Simulation summary

When an ordered monolayer of the alcohol C4H10O (R-OH → RO* + ½ H2, R = butyl) on bare Ru(0001) (4.54 molecules per nm², 2 per cell) is calculated with rev-vdW-DF2, the number of gauche defects in the tails is 0 per cell, the mean count of surface attachment bonds is 2.5 per molecule and the average O(molecule)–Ru(surface) bond distance is 2.16 Å. When MoCp(CO)2(NO) adsorbed on Mo(321) is calculated with detailed balance with unit sticking on r2SCAN+rVV10//rev-vdW-DF2 (remark: the same calculation in rev-vdW-DF2 missed its lab check on binding energies), the log₁₀ of the desorption rate coefficient in s⁻¹ at 200 °C is -54.8, the log₁₀ of the desorption rate coefficient in s⁻¹ at 300 °C is -41.6 and the log₁₀ of the desorption rate coefficient in s⁻¹ at 400 °C is -32.3. We ran r2SCAN + transition-state theory with r2SCAN vibrations on calcium–silicon divacancy in calcium silicide (CaSi2) in R-3m (remark: this method missed its lab check on diffusion in compounds; uses lower magnetic states in which it wasn't relaxed) and found that its log10 D_defect (cm²/s) at 300 °C, in-plane (⊥ c) is -7.2. We ran r2SCAN+rVV10 on the band of the antisymmetric Si-H stretch of SiH3 bonded to Ge (one mode per cell) at the reacting site before the step SiH3* → SiH* + H2(g) (at two bonded surface atoms (Ge-SiH3 and Ge-H)) on H/Si(110) (H-capped everywhere but the reacting site) (1.3 nm² supercell) and found that its harmonic wavenumber is 2206 cm^-1, its anharmonic frequency (Morse estimate) is 2129 cm^-1 and its harmonic band position after H → D exchange is 1594 cm^-1. When the reaction OH(surface) + 1/2 F2(g) → F(surface) + 1/2 O2(g) + 1/2 H2(g) on Si0.5Ge0.5(100), with OH on each dimer's Si and H on its Ge, on alternate sides of the row, after replacing 1.6 OH per nm² by F (surface unit cell of 1.23 nm²) is calculated with rev-vdW-DF2//r2SCAN+rVV10 (remark: r2SCAN+rVV10 missed its lab check on metals; one random arrangement of the alloy), the mean energy change of the reaction on going from zero to this coverage is -0.67 eV. When an O vacancy near the interface of amorphous Al2O3 on amorphous InGaZn4O7 (0.2 Å into the amorphous InGaZn4O7 from interface 2, total charge 0, reaction: the O vacancy + H2 → 2 H on its cations) is calculated with RPBE (remark: one path at one site in one model; not checked against measurements), the relative energy of the initial state (zero: separated neutral site and H2 gas molecule) is 0.69 eV, the apparent reaction barrier measured from the isolated neutral site and gaseous H2 is 1.49 eV and the ΔEFS vs. neutral site + H2(g) is 0.56 eV. We ran HSE06 hybrid DFT on a vanadium-on-In substitution in c-In2O3 (lowest-energy configuration for each charge state) (remark: the supercell may bias an open shell's anisotropy; not checked against measurements) and found that its ΔE_form at ε_vol = -1.5% (hydrostatic), q = +1, EF at VBM is -144 meV, its ΔE_form at ε_vol = +1.5% (hydrostatic), q = +1, EF at VBM is 138 meV, its change in defect formation energy at -2% biaxial strain in the (001) plane, most favorable orientation, charge state +1, Fermi level at the VBM is -183 meV, its change in defect formation energy at +2% biaxial strain in the (001) plane, most favorable orientation, charge state +1, Fermi level at the VBM is 177 meV, its formation enthalpy change of the defect in charge state +1 with uniaxial loading along [110] to -1% strain, preferred orientation, Fermi energy at the valence-band edge is -35 meV and its formation enthalpy change of the defect in charge state +1 with uniaxial loading along [110] to +1% strain, preferred orientation, Fermi energy at the valence-band edge is 16 meV. We ran RPBE//rev-vdW-DF2 on Al(C2H5)3 adsorbed on Al-terminated θ-CuAl2(001) precovered with 1.1 dmap per nm² (1.83 nm² cell, dmap: 1-dimethylamino-2-propoxide) (remark: the same calculation in rev-vdW-DF2 missed its lab check on clean surfaces; it may split as it lands; the clean surface's cell may differ in width) and found that its ΔE_ads relative to the clean surface (positive = weaker adsorption) is 0.09 eV.